Computed values

Nb2K4Si8O23 (P-1, no. 2) was studied in DFT (r2SCAN), where its energy above hull equals 0.0 meV/atom, its cohesive energy equals 6.12 eV/atom and its density equals 2.90 g/cm³.
Within hybrid DFT (HSE06), SnSbSe2 (P21/m, no. 11) is found to have a calculated band gap with spin-orbit coupling of 0.00 eV.
HfPd4In3 (I4/mmm) was studied in DFT (r2SCAN), where its volume equals 17.5 Å³ per atom.
SrCa3Zn (Cm) was studied in DFT (r2SCAN), where its elastic constant (C46) equals 0.1 GPa.
Within DFT (r2SCAN), intermetallic Sr3MgAl8 (R3m, no. 160) is found to have an absorption of a small sphere in water (400 to 700 nm) of 15 μm²/μm³ and an absorption of a small sphere in water (700 to 1350 nm) of 4.2 μm²/μm³.
Within r2SCAN+rVV10, the 119Sn Mössbauer effect in silver tin selenide (Ag3Sn4Se8) (C2/m, no. 12) is found to have a mean isomer shift against CaSnO3 or SnO2 of 2.56 mm/s.
Within DFT (r2SCAN), K3Ca2RuO6 (C2/m) is found to have a quadrupole coupling size (Ru) of 6.85 MHz and a highest NQR line (Ru) of 2.05 MHz.
Within DFT (r2SCAN), copper gold germanide (Cu4Au5Ge) (P4/mmm, no. 123) is found to have a states at the Fermi level per eV per atom of its element (Cu 3d) of 0.11, a states at the Fermi level per eV per atom of its element (Au 5d) of 0.090, a states at the Fermi level per eV per atom of its element (Ge 4s) of 0.072 and a states at the Fermi level per eV per atom of its element (Ge 4p) of 0.42.
Within DFT (r2SCAN), Sc2RhGa (P4/mmm) is found to have a field gradient Vzz (Ga) of -0.14 ×10²¹ V/m², a field gradient's asymmetry (Ga) of 0.00, a quadrupole coupling size (Ga) of 0.570 MHz and a highest NQR line (Ga) of 0.285 MHz.
Within r2SCAN+U, lithium iron platinum oxide (LiFePtO4) (Imma, no. 74) is found to have a distance to the next valence band of its spin of 0.32 eV.
La6PtO12 (R-3) was studied in hybrid DFT (HSE06), where its calculated least direct gap equals 1.06 eV.
Within DFT (r2SCAN), intermetallic Fe2Co2Al (R-3m, no. 166) is found to have a magnetisation of 1.71 T and a spin polarisation at Fermi level of -24 %.